Simulation summary

Lu2CrO6 (P21/m), (001) surface, on: anion by r2SCAN+U -> adsorption energy of atomic hydrogen on a surface anion -0.75 eV
Y₇CuIr₁₆O₄₈ (P31m, #157) by DFT (r2SCAN) (remark: the magnetic order is undecided) -> largest atomic magnetic moment 0.66 μB, magnetic polarization J 0.03 T, energetic preference for ferromagnetism over the lowest-lying alternative ordering -3 meV per magnetic atom
Sc₂Rh₃Bi₂(001) (I4/mmm, #139) by DFT (r2SCAN) -> ΔE_ads of undissociated H₂O at the r²SCAN level -0.11 eV
Li3Nb4O12 (P1) by r2SCAN+rVV10 -> shear modulus μ 62 GPa, Young's modulus E 154 GPa
Rb₂PtSe₂ (Immm, #71) by r2SCAN+rVV10 -> ΔHf -1.1 eV/atom
In₂BiP(101) (I4̄2d, #122) by r2SCAN+rVV10 -> surface energy σ 0.7 J/m^2
ordered Hf₀.₂₅Ti₀.₇₅Ge₀.₂₅Si₁.₇₅(001) (P1̄, #2) by DFT (r2SCAN) (remark: on (001), next to Hf and Si) -> dissociative adsorption barrier of gas-phase N₂ (r2SCAN) 0.29 eV, kinetic barrier to dissociation of surface-bound N₂ with the r2SCAN meta-GGA 1.03 eV, N₂ dissociation TS energy (r2SCAN) 0.29 eV
BiMg₃Al₅Te₉ (P1, #1) by hybrid DFT (HSE06) -> theoretical bandgap 2.1 eV
KCu₄Au₄(010) (Cmmm, #65) by r2SCAN+rVV10 -> work function Φ 1.8 eV
Rb₄MgMoN₄ (I222, #23) by hybrid DFT (HSE06) -> theoretical bandgap 2.8 eV
(NH₄)₆Tl₃Mg₈OsF₂₇ (R3̄, #148) by hybrid DFT (HSE06) -> ΔHf -1.9 eV/atom
Cu₄S₃ (P3̄m1, #164) by DFT (r2SCAN) -> shear modulus μ 23 GPa, Young's modulus E 64 GPa